Computed values

SiO2(101) (α-cristobalite, 4.9 single silanols/nm²), band of the Si-O stretch of OH bonded to Si (mixed with the bend of OH bonded to Si; motion of the slab's own bonds; the lower in wavenumber of 2 such; 2 modes per cell) at the reacting site before the step O-SiMe3* + AlMe2(OiPr) → O-AlMe(OiPr)* + SiMe4 (earlier: SiMe3(NMe2) binds at O-H and loses NMe2 as HNMe2), 1.6 nm² cell by rev-vdW-DF2 (remark: such values missed their lab check in r2SCAN+rVV10) -> harmonic wavenumber (intensity-weighted mean) 883 cm-1